formula	symmetry	theory	remark	result
Hf₂SnSi	Pmma, orthorhombic	r2SCAN	-	formation enthalpy -0.47 eV per atom
Ba₂BeSiO₂N₂	C2/m, monoclinic	G0W0 from r2SCAN	-	calculated Eg^QP (G₀W₀) 4.66 eV
Ti₂Ta₉S₂	I4/mmm, tetragonal	r2SCAN	-	net magnetization 0.00 μB/atom
Pr₂Ti₃O₉	Pnma, orthorhombic	HSE06	4f levels left out	calculated Eg (direct) 3.86 eV